Calculated properties

crystal, case, method, remark, O K-edge XANES peak cross-section (only peak) [Mb]
amorphous InGaZnO4 of low density (5.24 g/cm³), "O atom (of a hydroxyl; neighbours Zn at 1.95 Å (which has 4 O), Zn at 2.07 Å (4 O), In at 2.35 Å (6 O); H at 0.969 Å; 0.97 Å from the defect) at interstitial H (charge +1; as a hydroxyl; nearest metals Zn at 2.4 Å, Zn at 2.5 Å, In at 2.7 Å, Ga at 3.5 Å and In at 3.6 Å), 1 eV broadening, energy scale calibrated to ZnO's measured peak", r2SCAN with a full core hole, not checked against measurements; a learned potential made the glass, 1.42